Calculated properties

Mg and Zr co-doped wurtzite AlN (8.33% and 8.33% of cation sites, respectively), (0001) film, +2% biaxial strain, one Al$_{40}$Mg$_{4}$Zr$_{4}$N$_{48}$ SQS by DFT (LDA) (remark: the same calculation in r2SCAN+rVV10 missed its lab check) → ε$_{∞}$,⊥ 4.94, ε∞ (E ∥ c) 5.22
AlN(0001) with a mixed 3:1 NH$_{2}$:NH$_{3}$ termination, one group on every top Al atom, reaction N-H* + Ru(dmbd)(CO)3 → N-Ru(CO)3(dmbd·H)* (Ru(dmbd)(CO)3 = tricarbonyl(2,3-dimethylbutadiene)ruthenium), surface cell area 1.00 nm², p = 10 Pa by transition-state theory on HSE06-D3(BJ)//r2SCAN+rVV10 (remark: r2SCAN+rVV10 missed its lab check on sticking probabilities; includes a surface proton's move; the polar slab has an unscreened field; the product can fall back, so it assumes a further step that takes 1 s; with estimated vibrations) → log10(r$_{net}$ / s⁻¹) per site at 150 °C, competing reactions neglected -35.5, log10(r$_{net}$ / s⁻¹) per site at 250 °C, competing reactions neglected -31.2, log10(r$_{net}$ / s⁻¹) per site at 350 °C, competing reactions neglected -28.2, log10(r$_{net}$ / s⁻¹) per site at 450 °C, competing reactions neglected -26.1
neutral O atom interacting with a neutral Zn atom in vacuum, energies in the center-of-mass system, collision at zero impact parameter, lowest state found by scalar-relativistic ωB97M-V (remark: not checked against measurements) → minimum interatomic separation R$_{min}$ in a collision at 1 eV 1.393 angstrom, minimum interatomic separation R$_{min}$ in a collision at 3 eV 1.315 angstrom, minimum interatomic separation R$_{min}$ in a collision at 10 eV 1.174 angstrom, minimum interatomic separation R$_{min}$ in a collision at 30 eV 0.997 angstrom, minimum interatomic separation R$_{min}$ in a collision at 100 eV 0.769 angstrom, minimum interatomic separation R$_{min}$ in a collision at 300 eV 0.568 angstrom
O-vacancy defect near the interface of an amorphous HfO$_{2}$ film on amorphous In$_{3}$GaZn$_{2}$O$_{8}$, z = 1.6 Å into a-In$_{3}$GaZn$_{2}$O$_{8}$ (z = 0 at interface 2), bonding neighbors: 1 Hf, 2 In, 1 Zn by HISS (remark: one site in one model; shallow levels aren't counted; includes a wider rearrangement of the stack; a lower structure may be missing) → equilibrium charge state over the entire bandgap of amorphous In$_{3}$GaZn$_{2}$O$_{8}$ 2 e